compound  symmetry  theory  result
Cu2CrS4  I-42m  r2SCAN+rVV10  hole mass (in the ab plane) 0.62 m_e
Tl2CaHgF6  P-1  r2SCAN  electron density of states mass 0.86 m_e; effective density of conduction states at 300 K 2e+19 per cm³; distance to the next conduction band 1.75 eV; hole mass 3.1 m_e; hole density of states mass 3.4 m_e; effective density of valence states at 300 K 1.6e+20 per cm³
PtRa2H4  No. 139  r2SCAN  electron density of states mass 2.8 m_e; effective density of conduction states at 300 K 1.2e+20 per cm³; distance to the next conduction band 0.98 eV; hole mass 1.3 m_e; hole density of states mass 7.0 m_e; effective density of valence states at 300 K 4.6e+20 per cm³
AlGaCa  No. 12  r2SCAN  volume 22 Å³ per atom